First-principles data

We ran PET-OMat-S (machine-learned potential) on Ti3MoSi4 (Pmmm) (-1.5% biaxial strain in the (010) plane) and found that its lowest zone-center optical phonon frequency (negative if imaginary) is -54.59 cm^-1.

We ran revTPSS on Ti5C2N3 (I4/mmm) (remark: doubtful: it includes the strain energy of another functional's geometry) and found that its formation energy per atom is -1.5 eV per atom.

When Ta2Nb2WC5 (Imm2) is calculated with DFT-PBEsol, the calculated VBM–CBM gap is 0.0 eV.

When Ag3Sb (Pmm2) (+1.5% biaxial strain in the (001) plane, other dimensions held) is calculated with DFT-PBEsol, the D(E) averaged from about 0.2 eV below to about 0.2 eV above EF is 0.289 states/eV per atom, the Fermi velocity averaged over the Fermi surface is 9.468 10⁵ m/s, the energy relative to the unstrained structure is 5.206 meV/atom and the average in-plane stress (tensile positive) is 2.856 GPa.

We ran DFT (LDA) on Ti2Ag (I4/mmm) (remark: doubtful: the average over energy may be far from the value at the Fermi level itself, and can even change the other way) and found that its D(E) averaged from about 0.2 eV below to about 0.2 eV above EF is 0.782 states/eV per atom.

When LuGa2AlO6 (R3) (R3 order with 23% unlike pairs) is calculated with PBE+D3 (remark: doubtful: it includes the strain energy of another functional's geometry), the formation energy per atom is -2.5 eV per atom.

When indium suboxide (In2O) (Pn-3m) is calculated with DFT (LDA), the V/N is 21 Å^3/atom.

We ran DFT (r2SCAN) on NiTi2O5 (Cmcm) and found that its max. atomic spin moment ms is 1.670 Bohr magnetons.

When Al2LuScO6 (P-6m2) is calculated with DFT-PBEsol, the density ρ is 5.225 g/cm^3, the ⟨dNN⟩ is 2.037 Å, the lattice constant a is 3.340 Å, the unit-cell parameter c is 12.16 Å and the avg. NN distance at the Al site (6 neighbors) is 2.110 Å.

We ran DFT-PBEsol on chromium nitride (CrN) (I4/mmm) and found that its max. atomic spin moment ms is 1.871 Bohr magnetons. Experiment gives CrN (orthorhombic, Pnma) an ordered moment of 2.4 μB (for Cr).

When GaBPSb (P3m1) (-1.6% biaxial strain in the (10-10) plane) is calculated with DFT (LDA), the unit-cell parameter c is 6.125 Å, the density ρ is 5.336 g/cm^3, the ⟨dNN⟩ is 2.116 Å, the shortest Sb–neighbor distance in the first coordination shell is 2.263 Å, the distance from Sb to its farthest first-shell neighbor is 2.279 Å and the out-of-plane strain ε⊥ for the (10-10) orientation is 0.675 %.

We ran DFT-PBE on ordered PbZr0.5Ti0.5O3 (P4/mmm) (remark: doubtful) and found that its reciprocal of the direction-averaged inverse hole effective mass is 0.472 m0.